Calculated properties

Crystal; Symmetry; Case; Functional; Remark; Result
amorphous In-Ga oxide (In:Ga = 1:5); -; "O atom (bonded to 3 Ga; 3.82 Å from the defect) at interstitial H (charge +1; as a hydroxyl; nearest metals Ga at 2.3 Å, In at 2.4 Å, Ga at 2.5 Å, In at 2.7 Å and Ga at 2.8 Å)"; LAK on r2SCAN geometries; "such values missed their lab check; a learned potential made the glass"; ¹⁷O quadrupolar coupling constant C_Q 5.20 MHz
TaSi2; P6222; K on Ta's site; r2SCAN; -; "K Bader charge 0.44 e; μ(K) 0 μB; Ω_rel 13.9 Å3; d_min(K-Si) 2.67 Å; d_min(K-Ta) 3.27 Å"
clean β-Ga2O3(010) surface; -; "C atom (in C4H10AlO; bonded to 3 H and Al) of reacted AlMe2(OiPr) (split into C4H10AlO (on Ga and O) and CH3 (on Ga)), coverage 0.73 per nm²"; r2SCAN on r2SCAN+rVV10 geometries; "the surface is metastable, as it has a lower form; other products may be lower"; "ground-state partial charge on C from Bader analysis -0.73 e; final-state Bader charge of C, including the core-hole charge -1.36 e; Bader electrons gained by the adsorbate upon core-hole creation (overestimates the charge transfer) 0.12"
the reactant complex of the gas-phase protolysis Pt(MeCp)(CH3)2(OH) + H2O → Pt(MeCp)(CH3)(OH)2 + CH4; -; singlet; ωB97M-V//ωB97X-D3(BJ); not checked against measurements; H_rel (298 K, separated reactants as zero) -41.9 kJ/mol
zinc-blende SiGe; -; complex formed by a phosphorus-for-germanium substitution and a gallium-for-silicon substitution, an ordered alloy, charge 0, C3v symmetry, atom: the defect's P, with 3 Si and 1 Ga as neighbours; r2SCAN; -; "highest local vibrational mode (LVM) frequency with only this atom allowed to move 328 cm-1; ν̃_E (intermediate-stiffness axis, all other atoms fixed) 328 cm-1; Einstein-oscillator wavenumber ν̃_E for one atom vibrating along its axis of smallest force constant in an otherwise rigid lattice 311 cm-1"
CH3C(CH)OH(ads) → CH3C(CH)O(ads) + H(ads) on RuAl(110) with mixed Al/Ru termination; -; -; rev-vdW-DF2; not checked against measurements; energy change of the surface reaction, each species adsorbed on its own -0.87 eV
substitutional K on the Ta site in amorphous Ta40W35Si25; -; mean over sites; RPBE on r2SCAN geometries; "not checked against measurements; a learned potential made the glass; only 2 sites gave a value"; E_sub with μ_K and μ_Ta set to the bulk elements 5.93 eV
NiCl2(10-14) facet; -; ligand transfer Cl* + BBr3 → Br* + BClBr2, which hands Br to a top Ni atom (originally bonded to 5 Cl), 1.44 nm² cell; RPBE//r2SCAN+rVV10; not checked against measurements; "E_ads before reaction (negative = bound) 0.21 eV; ΔEr from isolated reactants to desorbed products -0.20 eV; reaction energy from the separated reactants to the adsorbed products, before desorption 0.10 eV; E_des(product) -0.30 eV"
Ni3Si; Pm-3m; Cd on Si's site; optB86b-vdW on r2SCAN geometries; not checked against measurements; solution energy of Cd relative to bulk Cd and bulk Si 2.60 eV
(110) surface of GaAs with one OH group bonded to each outermost gallium and one hydrogen atom to each outermost arsenic; -; band of the O-H stretch of weakly hydrogen-bonded OH bonded to Ga (one mode per cell) at the reacting site after the step O-H* + MoO2Cl2 → O-MoO2Cl* + HCl, 1.4 nm² cell; rev-vdW-DF2; the product may have lower forms; wave number (harmonic) 3579 cm-1
iron; Im-3m; in shear on (123) along [11-1], other stresses relaxed; PBEsol; functionals differ widely for this metal; "shear component of the Cauchy stress at an imposed shear strain of 19.5% 11.7 GPa; shear component of the Cauchy stress at an imposed shear strain of 21% 11.6 GPa; shear component of the Cauchy stress at an imposed shear strain of 21.9% 11.5 GPa; shear component of the Cauchy stress at an imposed shear strain of 22.8% 11.1 GPa; shear component of the Cauchy stress at an imposed shear strain of 24.5% 9.67 GPa"
bare WC(0001), ending in W; -; ordered monolayer of the amine C18H39N (R-NH2 → RNH2*, R = octadecyl), 4.55 molecules per nm², 1 per cell; BEEF-vdW on rev-vdW-DF2 geometries; not checked against measurements; "SAM formation energy per molecule vs the unfunctionalized surface and gas-phase precursor (negative if exothermic) -1.84 eV; work function of the bare surface 5.09 eV"